Within r2SCAN meta-GGA, Lu$_3$Si$_5$ on top of 6H-SiC(0001) is found to have an interfacial energy of 1.31 J/m^2.

Within r2SCAN+rVV10, bilayer GeS is found to have a work of separation W$_{sep}$ of 0.454 J/m^2, a shear stiffness of 42.4 GPa/nm and a gap between the layers' outermost nuclei of 2.640 Å.

Within r2SCAN+rVV10, Y(0001) on top of BeO(10$\bar{1}$0) (wurtzite structure) is found to have an interfacial spacing d of 2.49 Å.

Within r2SCAN with HSE06 band edges, TaCr$_2$ on top of InGaAs$_2$(001) (remark: this method failed its lab check) is found to have an E$_c$ − E$_F$ at the interface of -0.02 eV and an E$_F$ − E$_v$ at the interface of 0.54 eV.

Cm ScAl3N4(010) [wurtzite (11-20)] on F-43m GaAs(110) was studied in r2SCAN+rVV10 with HSE06 band edges, where its valence-band offset (ScAl$_3$N$_4$ minus GaAs) equals -2.18 eV and its conduction-band offset (ScAl$_3$N$_4$ minus GaAs) equals 1.55 eV.

Within r2SCAN+rVV10 with HSE06 band edges, the rhombohedral RbSmSe$_2$(10$\bar{1}$4)/cubic Mg$_2$Si(110) heterointerface (remark: 4f levels left out) is found to have a valence-band offset (RbSmSe$_2$ minus Mg$_2$Si) of -2.00 eV and a conduction-band offset (RbSmSe$_2$ minus Mg$_2$Si) of -0.03 eV.

Os on top of GaP(001) was studied in r2SCAN meta-GGA, where its interfacial energy equals 1.77 J/m^2.

Within r2SCAN with hybrid band edges, an a-Ho$_{0.6}$Hf$_{0.4}$O$_{1.7}$/GaN gate stack (remark: a learned potential made the glass; this method failed a lab check: barrier for electrons; 4f levels left out) is found to have a conduction-band offset (Ho$_{0.6}$Hf$_{0.4}$O$_{1.7}$ minus GaN) of 1.693 eV.